crystal & symmetry & theory & modulus of elasticity in shear [GPa] & Young's modulus [GPa] \\
\hline
orthorhombic HfNiB2 & Cmcm & DFT (r2SCAN) & 192 & 460 \\
rhombohedral Th5Sn2As4N4 & R-3m & r2SCAN+rVV10 & 55 & 137 \\